First-principles data

InGaZnO4 (amorphous, low density, 5.53 g/cm³), O atom (of a hydroxyl; neighbours Zn at 2.12 Å (which has 4 O), In at 2.17 Å (5 O), In at 2.21 Å (6 O); H at 0.986 Å; 0.99 Å from the defect) at interstitial H (charge +1; as a hydroxyl; nearest metals In at 2.5 Å, Zn at 2.6 Å, In at 2.6 Å, Zn at 2.7 Å and Ga at 2.9 Å) by HSE06 on r2SCAN geometries (remark: such values missed their lab check; a learned potential made the glass; includes a lasting rearrangement of the glass) => quadrupole coupling C_Q of ¹⁷O -4.63 MHz, field-gradient asymmetry η 0.36